Calculated properties

Mg2CdZnO4 (space group P4/mmm, No. 123), neutral Cd_Zn defect, 32-atom cell | DFT (PBEsol) | theoretical largest gap near EF: 0.296 eV | theoretical energy separation between the highest filled and lowest empty states: 0.296 eV
Mg2Bi (010) surface (space group Amm2, No. 38), 7.1 Å film | DFT (PBEsol) | E_vac − EF: 3.9 eV
PbSi5C6 (space group P3m1, No. 156) | GFN1-xTB (tight binding) | theoretical largest gap near EF: 1.627 eV | theoretical energy separation between the highest filled and lowest empty states: 1.627 eV
MgCdZn4O6 (space group P1, No. 1), Mn_Zn defect (site 4 of 4), 1 in 8 | hybrid DFT (HSE06) | theoretical energy separation between the highest filled and lowest empty states: 1.264 eV | net spin magnetic moment per cell: 4.998 Bohr magnetons | maximum atom-resolved spin moment: 4.493 Bohr magnetons